When La2MnScSe6 (P2_1/c) is calculated with r2SCAN+rVV10, the K/G is 2.28, the vl is 4.26 km s⁻¹, the transverse speed of sound is 2.24 km s⁻¹, the average sound velocity is 2.51 km s⁻¹, the TD is 256 K and the glass limit of κ_lat is 0.57 W/(m·K).
When C20H36N2O4 (P-1) is calculated with r2SCAN+rVV10, the mean atomic volume is 8.1 Å³/atom.